First-principles data

Task: estimate the HSE12s result for GaNiW$_4$C$_2$ in P$\bar{6}$m2 (remark: doubtful: the average over energy may be far from the value at the Fermi level itself, and can even change the other way).
Answer: density of electronic states g(E) within roughly 0.2 eV on either side of the Fermi level 0.442 states/eV per atom

Q: What does r2SCAN+SOC give for Ru$_2$Nb$_2$TiN$_5$ in P3m1?
A: The density of electronic states g(E) within roughly 0.2 eV on either side of the Fermi level is 0.592 states/eV per atom.